First-principles data

a learned potential, on slabs that it relaxed and DFT didn't predicts that CsTa₂O₅F (space group P4₁2₁2, tetragonal) has an average surface energy of the equilibrium crystal shape from slabs relaxed with a machine-learned potential rather than DFT of 1.07 J m⁻², a Wulff area fraction of the main facet family from slabs relaxed with a machine-learning potential but not with DFT of 35 %, a flatness of the Wulff polyhedron based on surface slabs relaxed only with a machine-learned force field of 1.09, an equilibrium crystal shape (ECS) elongation from MLFF-relaxed slabs without DFT relaxation of 1 and an ECS sphericity from MLFF-relaxed slabs without DFT relaxation of 0.96. a learned potential, on slabs that it relaxed and DFT didn't predicts that Hf₃Sn₂S₈ (space group Pbam, orthorhombic) has an average surface energy of the equilibrium crystal shape from slabs relaxed with a machine-learned potential rather than DFT of 0.27 J m⁻², a Wulff area fraction of the main facet family from slabs relaxed with a machine-learning potential but not with DFT of 55 %, a flatness of the Wulff polyhedron based on surface slabs relaxed only with a machine-learned force field of 1.09, an equilibrium crystal shape (ECS) elongation from MLFF-relaxed slabs without DFT relaxation of 3.5 and an ECS sphericity from MLFF-relaxed slabs without DFT relaxation of 0.76. a learned potential, on slabs that it relaxed and DFT didn't gives SrPt₂Si₂ (space group P4/nmm, tetragonal) (face: (0 0 1)) an average surface energy of the equilibrium crystal shape from slabs relaxed with a machine-learned potential rather than DFT of 1.29 J m⁻², a Wulff area fraction of the main facet family from slabs relaxed with a machine-learning potential but not with DFT of 34 %, a flatness of the Wulff polyhedron based on surface slabs relaxed only with a machine-learned force field of 1, an equilibrium crystal shape (ECS) elongation from MLFF-relaxed slabs without DFT relaxation of 1.01, an ECS sphericity from MLFF-relaxed slabs without DFT relaxation of 0.96 and a proportion of the equilibrium habit covered by {001} faces, based on MLP-relaxed slabs without DFT re-relaxation of 2 %. a learned potential, on slabs that it relaxed and DFT didn't predicts that KNaIr₄Zn₂Ge₄ (space group Pmma, orthorhombic) has an average surface energy of the equilibrium crystal shape from slabs relaxed with a machine-learned potential rather than DFT of 0.44 J m⁻², a Wulff area fraction of the main facet family from slabs relaxed with a machine-learning potential but not with DFT of 77 %, a flatness of the Wulff polyhedron based on surface slabs relaxed only with a machine-learned force field of 6.71, an equilibrium crystal shape (ECS) elongation from MLFF-relaxed slabs without DFT relaxation of 1.04 and an ECS sphericity from MLFF-relaxed slabs without DFT relaxation of 0.54. a learned potential, on slabs that it relaxed and DFT didn't predicts that SrBi2O4 (space group P42/mbc) has an average surface energy of the equilibrium crystal shape from slabs relaxed with a machine-learned potential rather than DFT of 0.48 J m⁻², a Wulff area fraction of the main facet family from slabs relaxed with a machine-learning potential but not with DFT of 31 %, a flatness of the Wulff polyhedron based on surface slabs relaxed only with a machine-learned force field of 1, an equilibrium crystal shape (ECS) elongation from MLFF-relaxed slabs without DFT relaxation of 1.2 and an ECS sphericity from MLFF-relaxed slabs without DFT relaxation of 0.95. a learned potential, on slabs that it relaxed and DFT didn't gives Ba₃Ni₂PtO₉ (space group P6₃/mmc, hexagonal) (face: (2 1 6)) an average surface energy of the equilibrium crystal shape from slabs relaxed with a machine-learned potential rather than DFT of 0.98 J m⁻², a Wulff area fraction of the main facet family from slabs relaxed with a machine-learning potential but not with DFT of 72 %, a flatness of the Wulff polyhedron based on surface slabs relaxed only with a machine-learned force field of 1, an equilibrium crystal shape (ECS) elongation from MLFF-relaxed slabs without DFT relaxation of 2.39, an ECS sphericity from MLFF-relaxed slabs without DFT relaxation of 0.85 and a proportion of the equilibrium habit covered by {216} faces, based on MLP-relaxed slabs without DFT re-relaxation of 7 %. a learned potential, on slabs that it relaxed and DFT didn't predicts that K₃BiO₃ (space group I4̄3m, cubic) has an average surface energy of the equilibrium crystal shape from slabs relaxed with a machine-learned potential rather than DFT of 0.24 J m⁻², a Wulff area fraction of the main facet family from slabs relaxed with a machine-learning potential but not with DFT of 100 %, a flatness of the Wulff polyhedron based on surface slabs relaxed only with a machine-learned force field of 1, an equilibrium crystal shape (ECS) elongation from MLFF-relaxed slabs without DFT relaxation of 1 and an ECS sphericity from MLFF-relaxed slabs without DFT relaxation of 0.81. a learned potential, on slabs that it relaxed and DFT didn't predicts that La5Ni3Ga2Si3IF (space group R3m) has an average surface energy of the equilibrium crystal shape from slabs relaxed with a machine-learned potential rather than DFT of 0.52 J m⁻², a Wulff area fraction of the main facet family from slabs relaxed with a machine-learning potential but not with DFT of 71 %, a flatness of the Wulff polyhedron based on surface slabs relaxed only with a machine-learned force field of 4.54, an equilibrium crystal shape (ECS) elongation from MLFF-relaxed slabs without DFT relaxation of 1 and an ECS sphericity from MLFF-relaxed slabs without DFT relaxation of 0.63. a learned potential, on slabs that it relaxed and DFT didn't predicts that TlBiMoO₅ (space group C2/m, monoclinic) has an average surface energy of the equilibrium crystal shape from slabs relaxed with a machine-learned potential rather than DFT of 0.34 J m⁻², a Wulff area fraction of the main facet family from slabs relaxed with a machine-learning potential but not with DFT of 43 %, a flatness of the Wulff polyhedron based on surface slabs relaxed only with a machine-learned force field of 1.21, an equilibrium crystal shape (ECS) elongation from MLFF-relaxed slabs without DFT relaxation of 1.1 and an ECS sphericity from MLFF-relaxed slabs without DFT relaxation of 0.92. a learned potential, on slabs that it relaxed and DFT didn't gives CsCdGa₃Sn₄Te₄ (space group P3̄m1, trigonal) an average surface energy of the equilibrium crystal shape from slabs relaxed with a machine-learned potential rather than DFT of 0.35 J m⁻², a Wulff area fraction of the main facet family from slabs relaxed with a machine-learning potential but not with DFT of 40 %, a flatness of the Wulff polyhedron based on surface slabs relaxed only with a machine-learned force field of 1.82, an equilibrium crystal shape (ECS) elongation from MLFF-relaxed slabs without DFT relaxation of 1 and an ECS sphericity from MLFF-relaxed slabs without DFT relaxation of 0.89. a learned potential, on slabs that it relaxed and DFT didn't gives ScZr₂Pd₂ (space group I4/mmm, tetragonal) an average surface energy of the equilibrium crystal shape from slabs relaxed with a machine-learned potential rather than DFT of 1.84 J m⁻², a Wulff area fraction of the main facet family from slabs relaxed with a machine-learning potential but not with DFT of 53 %, a flatness of the Wulff polyhedron based on surface slabs relaxed only with a machine-learned force field of 1.06, an equilibrium crystal shape (ECS) elongation from MLFF-relaxed slabs without DFT relaxation of 1 and an ECS sphericity from MLFF-relaxed slabs without DFT relaxation of 0.95. a learned potential, on slabs that it relaxed and DFT didn't gives ZrTiC₂ (space group R3̄m, rhombohedral) an average surface energy of the equilibrium crystal shape from slabs relaxed with a machine-learned potential rather than DFT of 2.02 J m⁻², a Wulff area fraction of the main facet family from slabs relaxed with a machine-learning potential but not with DFT of 100 %, a flatness of the Wulff polyhedron based on surface slabs relaxed only with a machine-learned force field of 1.01, an equilibrium crystal shape (ECS) elongation from MLFF-relaxed slabs without DFT relaxation of 1 and an ECS sphericity from MLFF-relaxed slabs without DFT relaxation of 0.81. a learned potential, on slabs that it relaxed and DFT didn't gives Sc2Zr6Ga3C4Cl (space group P-6m2) an average surface energy of the equilibrium crystal shape from slabs relaxed with a machine-learned potential rather than DFT of 1.33 J m⁻², a Wulff area fraction of the main facet family from slabs relaxed with a machine-learning potential but not with DFT of 55 %, a flatness of the Wulff polyhedron based on surface slabs relaxed only with a machine-learned force field of 2.25, an equilibrium crystal shape (ECS) elongation from MLFF-relaxed slabs without DFT relaxation of 1 and an ECS sphericity from MLFF-relaxed slabs without DFT relaxation of 0.78. a learned potential, on slabs that it relaxed and DFT didn't predicts that Li₂Mg₃Al₂Te₂Se₅ (space group P3̄m1, trigonal) has an average surface energy of the equilibrium crystal shape from slabs relaxed with a machine-learned potential rather than DFT of 0.26 J m⁻², a Wulff area fraction of the main facet family from slabs relaxed with a machine-learning potential but not with DFT of 70 %, a flatness of the Wulff polyhedron based on surface slabs relaxed only with a machine-learned force field of 4.05, an equilibrium crystal shape (ECS) elongation from MLFF-relaxed slabs without DFT relaxation of 1 and an ECS sphericity from MLFF-relaxed slabs without DFT relaxation of 0.66. a learned potential, on slabs that it relaxed and DFT didn't predicts that Nb₂O₅ (space group I4̄, tetragonal) has an average surface energy of the equilibrium crystal shape from slabs relaxed with a machine-learned potential rather than DFT of 0.95 J m⁻², a Wulff area fraction of the main facet family from slabs relaxed with a machine-learning potential but not with DFT of 63 %, a flatness of the Wulff polyhedron based on surface slabs relaxed only with a machine-learned force field of 1, an equilibrium crystal shape (ECS) elongation from MLFF-relaxed slabs without DFT relaxation of 1.1 and an ECS sphericity from MLFF-relaxed slabs without DFT relaxation of 0.86. a learned potential, on slabs that it relaxed and DFT didn't predicts that γ′-TiCo₃ has an average surface energy of the equilibrium crystal shape from slabs relaxed with a machine-learned potential rather than DFT of 2.81 J m⁻², a Wulff area fraction of the main facet family from slabs relaxed with a machine-learning potential but not with DFT of 30 %, a flatness of the Wulff polyhedron based on surface slabs relaxed only with a machine-learned force field of 1, an equilibrium crystal shape (ECS) elongation from MLFF-relaxed slabs without DFT relaxation of 1 and an ECS sphericity from MLFF-relaxed slabs without DFT relaxation of 0.98.